First-principles data

## clean amorphous HfO2 surface, Hf atom (in Cl3Hf; bonded to 3 Cl, and to 2 O of the surface) of reacted HfCl4 (split into Cl3Hf (on Hf and O) and Cl (on Hf)), surface concentration Γ = 0.84 nm⁻²
PBEsol ΔSCF on r²SCAN+rVV10 geometries results
remark: not checked against measurements; one small patch, and a learned potential made the glass; other products may be lower; less sure for a transition metal in a compound
shift in Hf 4f7/2 core ionisation energy relative to hafnium attached to 4 Cl in HfCl4 gas: -1.93 eV

## β-Si3N4(0001) with 6.0 Si-H and 6.0 NH per nm², Hf atom (bonded to H and 4 Cl) of intact adsorbed HfCl4, surface concentration Γ = 0.67 nm⁻²
PBEsol ΔSCF on r²SCAN+rVV10 geometries results
remark: not checked against measurements; less sure, as electrons probably drifted into a level that the hole pulls down; less sure for a transition metal in a compound
shift in Hf 4f7/2 core ionisation energy relative to hafnium attached to 4 Cl in HfCl4 gas: -1.66 eV

## bare MgO(100), Hf atom (in a molecule with no bond to the surface; bonded to 3 N and 5 C) of intact adsorbed HfCp(NMe2)3, coverage 0.71 per nm²
r²SCAN ΔSCF on r²SCAN+rVV10 geometries results
remark: not checked against measurements; less sure for a transition metal in a compound
hafnium 4f7/2 binding energy minus that of hafnium bonded to 3 nitrogen and 5 carbon atoms in gaseous HfCp(NMe2)3: 0.44 eV
initial-state part of the Hf 4f7/2 shift (relative to Hf bonded to 3 N and 5 C in gaseous HfCp(NMe2)3): 1.24 eV
final-state (screening) part of the Hf 4f7/2 shift (relative to Hf bonded to 3 N and 5 C in gaseous HfCp(NMe2)3): -0.80 eV

## (10-10) surface of GaN with one NH2 group bound to each outermost gallium atom and one hydrogen atom to each outermost nitrogen atom, Hf atom (in C6H18HfN3; bonded to 3 N, and to 2 N of the surface) of the adsorbed product of the step N-H* + Hf(NMe2)4 → N-Hf(NMe2)3* + HNMe2, surface concentration Γ = 1.01 nm⁻²
PBEsol ΔSCF on r²SCAN+rVV10 geometries results
remark: not checked against measurements; the product may have lower forms; less sure for a transition metal in a compound
Hf 4f7/2 core-level shift referenced to Hf bound to 4 N in gaseous TDMAH: -1.21 eV